DFT results

## Ba-Sr-Mg-Ag compound BaSrMgAg in #216
DFT-r2SCAN results
imaginary dielectric function ε<sub>2</sub> (interband only) at 3 eV: 6.2
imaginary dielectric function ε<sub>2</sub> (interband only) at 5 eV: 2.5